Crystal	Space group	Method	Result
Pb$_{4}$Te$_{3}$I$_{2}$	C2/m	r²SCAN+rVV10	field gradient Vzz (I) 10.5 ×10²¹ V/m²; field gradient's asymmetry (I) 0.33; quadrupole coupling size (I) 174 MHz; highest NQR line (I) 51.3 MHz
YGeS	P4/nmm	r2SCAN meta-GGA	field gradient Vzz (S) -2.56 ×10²¹ V/m²; field gradient's asymmetry (S) 0.00; quadrupole coupling size (S) 4.29 MHz; highest NQR line (S) 2.15 MHz